{"compound": "(112̄3)-oriented rhombohedral LiGeCl₃ surface", "space_group": "R3c", "method": "r2SCAN+rVV10", "surface energy [J/m²]": 0.23}
{"compound": "monoclinic Sr(H₂PO₂)₂ (strontium hypophosphite)", "space_group": "C2/c", "system": "(100) surface plane", "method": "r2SCAN+rVV10", "surface energy [J/m²]": 0.10}